DFT results

Within r2SCAN, NaYF4 (sodium yttrium fluoride) (space group I41/amd, #141) is found to have a bulk elastic modulus of 65 GPa.
Within PBE, Mo1 Ni3 (space group Pmmn, #59) is found to have a bulk elastic modulus of 231 GPa.
Within r²SCAN+rVV10, Ba3 H4 O9 Sn2 (space group C2, #5) is found to have a bulk elastic modulus of 65 GPa.
Within r2SCAN, Eu4Be3Ge3F2 (space group R3m) is found to have a bulk elastic modulus of 66 GPa.
Within r2SCAN, Cu1 Mo1 Rb1 S4 (space group I-4, #82) is found to have a bulk elastic modulus of 19 GPa.
Au1 Cs1 S3 (space group P21/m, #11) was studied in r²SCAN+rVV10, where its bulk elastic modulus equals 17 GPa.
Au1 Ba2 In1 O4 (space group P4/mmm, #123) was studied in r2SCAN, where its bulk elastic modulus equals 94 GPa.
ZrNiAl (space group P-62m) was studied in PBE, where its bulk elastic modulus equals 138 GPa.
Within r2SCAN, La1 Pb1 Pt2 (space group P63/mmc, #194) is found to have a bulk elastic modulus of 106 GPa.
Within r2SCAN, Mo1 Ni3 Re4 (space group Amm2, #38) is found to have a bulk elastic modulus of 315 GPa.
Within r2SCAN, Bi1 Cd1 Cl1 O2 (space group P21/m, #11) is found to have a bulk elastic modulus of 41 GPa.
As4 Ca3 Ga2 (space group C2/c, #15) was studied in r2SCAN, where its bulk elastic modulus equals 53 GPa.
Within r²SCAN+rVV10, Gd1 Sb1 Sc1 (space group P4/nmm, #129) is found to have a bulk elastic modulus of 73 GPa.
RbZn4P3 (space group P4/mmm) was studied in r²SCAN+rVV10, where its bulk elastic modulus equals 46 GPa.
Within r2SCAN, Au3 Sn1 (space group Pmmn, #59) is found to have a bulk elastic modulus of 94 GPa.
Within PBE, VOs (space group Pm-3m) is found to have a bulk elastic modulus of 286 GPa.
Ge2 Lu2 Mg1 (space group P4/mbm, #127) was studied in r2SCAN, where its bulk elastic modulus equals 84 GPa.
Within r²SCAN+rVV10, B1 Be2 F2 O3 Tl1 (space group R32, #155) is found to have a bulk elastic modulus of 62 GPa.
Within r2SCAN, YIrTe (space group F-43m) is found to have a bulk elastic modulus of 115 GPa.
Ba1 Ga1 In1 (space group P63mc, #186) was studied in r2SCAN, where its bulk elastic modulus equals 34 GPa.
Ru4 Si3 Sn1 (space group R3, #146) (ISPIN = 1) was studied in r2SCAN, where its bulk elastic modulus equals 200 GPa.
Within r²SCAN+U, F15 Hf2 Sc1 V2 (space group R3c, #161) is found to have a bulk elastic modulus of 9 GPa.
Be11C4N2 (space group P3m1) was studied in r²SCAN+rVV10, where its bulk elastic modulus equals 199 GPa.
Experiment gives SiO2 (amorphous) a bulk modulus of 36 GPa. SiO2 (silicon dioxide) (space group R-3, #148) was studied in r2SCAN, where its bulk elastic modulus equals 12 GPa.
Within r2SCAN, Lu2 Ni2 Sn1 (space group P4/mbm, #127) is found to have a bulk elastic modulus of 103 GPa.
Fe2 Gd1 Ge2 (space group I4/mmm, #139) was studied in r²SCAN+rVV10, where its bulk elastic modulus equals 116 GPa.
Within r2SCAN, B1 In1 Mg2 O5 (space group Cmc21, #36) is found to have a bulk elastic modulus of 152 GPa.
Within r2SCAN, cubic inverse perovskite Ca3SiO is found to have a bulk elastic modulus of 66 GPa.
Ba1 K2 Mo2 O8 (space group R-3m, #166) was studied in r²SCAN+rVV10, where its bulk elastic modulus equals 44 GPa.
Within PBE, Li2ZnCl4 (space group Fd-3m) is found to have a bulk elastic modulus of 32 GPa.
Within r2SCAN, Cu1 F6 Tc1 (space group P-1, #2) is found to have a bulk elastic modulus of 35 GPa.
Within r²SCAN+rVV10, chalcopyrite CaGeN2 is found to have a bulk elastic modulus of 129 GPa.